amorphous InGaZnO4 (cooled at 270 K/ps), Zn atom (bonded to 4 O and 1 H; to 4 O without the defect; 2.10 Å from the defect) at interstitial H (charge -1; as H on metal; nearest metals In at 1.8 Å, Zn at 2.1 Å, In at 2.8 Å, Ga at 3.1 Å and Zn at 3.3 Å) | r²SCAN (remark: such values missed their lab check; a learned potential made the glass; usually not the lowest form at this charge; includes a lasting rearrangement of the glass; the sign means little, as η is near 1) | zinc-67 quadrupolar coupling C_Q -24.5 MHz | electric field gradient asymmetry parameter 0.97